Simulation summary

With transition-state theory on r2SCAN+rVV10, we obtain for the etch step (*Si)2(*SiCl)SiCl → the surface without it + SiCl2(g) (SiCl2 leaving, with its neighbour's Cl) on Si(100)-(2×1), with one Cl on each dimer atom (1.18 nm² cell) (remark: this method missed its lab check on barriers; for the first to leave a perfect terrace; the products lie above the transition state) a log10 of the rate constant of crossing the barrier in s⁻¹ (25 °C) of -70.5, a log10 of the rate constant of crossing the barrier in s⁻¹ (250 °C) of -33.8 and a log10 of the rate constant of crossing the barrier in s⁻¹ (600 °C) of -14.3. Calculations on the reaction O-H* + SiMe3Cl → O-SiMe2Cl* + CH4 (first ligand exchange) on a-SiO2 with 4.1 OH/nm² (A = 1.45 nm² per surface cell) with transition-state theory on rev-vdW-DF2//r2SCAN+rVV10 (remark: r2SCAN+rVV10 missed its lab check on barriers; one patch of a glass that a learned potential made) yield a log10 of the rate constant of crossing the barrier in s⁻¹ (from the adsorbed state, 300 °C) of -5.3 and a log10 of the rate constant of crossing the barrier in s⁻¹ (from the adsorbed state, 400 °C) of -2.8. With transition-state theory on r2SCAN+rVV10, we obtain for the reaction SiH2CH3* → SiH* + CH4(g) (elimination from an adsorbed fragment; the group's CH3 leaves with one of its own H atoms) at the two atoms of one dimer (Ge-SiH2CH3 and Ge-H) on otherwise H-terminated Si(001)-(2×1) (A = 2.36 nm² per surface cell) (remark: not checked against measurements) a log10 of the rate constant of crossing the barrier in s⁻¹ (400 °C) of -7.3, a log10 of the rate constant of crossing the barrier in s⁻¹ (600 °C) of -2.6, a log10 of the rate constant of crossing the barrier in s⁻¹ (800 °C) of 0.4 and a log10 of the rate constant of crossing the barrier in s⁻¹ (1000 °C) of 2.4.